Computed values

| Formula | Space group | Method | Volume [Å^3/atom] |
|---|---|---|---|
| Sr2HfZrO6 | I4/m, tetragonal | DFT-PBE | 14.1 |